rhombohedral NiTe (nickel(II) telluride) (R-3m), -2% uniaxial strain along [1-100]
functional: HSE12s+SOC
calculated bandgap: 0.00 eV

Mg2Zn3Al (R-3m), +1.6% biaxial strain in the (0001) plane, other dimensions held
functional: HSE06 hybrid DFT
calculated bandgap: 0.00 eV

trigonal niobium tin sulfide (NbSn3S8) (P-3m1), at 1 GPa
functional: HSE06+D3(BJ)
calculated bandgap: 0.00 eV

rhombohedral strontium copper phosphide (SrCu4P2) (R-3m)
functional: MS0
calculated bandgap: 0.00 eV